Computed values

formula	case	functional	remark	proportion of C 2p character in the extra electron's orbital in the optimised anion structure [%]	proportion of O 2p character in the extra electron's orbital in the optimised anion structure [%]	proportion of C 2s character in the extra electron's orbital in the optimised anion structure [%]	proportion of H 1s character in the extra electron's orbital in the optimised anion structure [%]	proportion of Hf 5d character in the extra electron's orbital in the optimised anion structure [%]	fraction of the relaxed anion's excess-electron orbital outside the occupied free-atom shells [%]
gaseous Hf(NMe2)3(OAc)	name: (acetato)tris(dimethylamido)hafnium	ωB97M-V//ωB97X-D3(BJ)	the ion is at best metastable	46	25	7	7	5	7